Calculated properties

According to DFT-HSE06, BaPt2Zn2 (I4/mmm) has a lowest zone-center optical phonon frequency (negative if imaginary) of 64.12 cm^-1. According to PET-OMAD-S (machine-learned potential), Nb₂V₃Al (R-3m) has a lowest zone-center optical phonon frequency (negative if imaginary) of 123.8 cm^-1. According to rVV10, C2ClNO (P-1) (at 1.5 GPa) has a lowest zone-center optical phonon frequency (negative if imaginary) of 77.59 cm^-1. At the PET-OMat-S (machine-learned potential) level, K3Na6As2P (Immm) (+3% biaxial strain in the (010) plane) shows a lowest zone-center optical phonon frequency (negative if imaginary) of 20.81 cm^-1.